monoclinic As2Se3 (P21/c), interstitial Al by DD-RSH-CAM -> distance from the Al atom to its nearest neighbour, Se (charge -1) 2.36 Å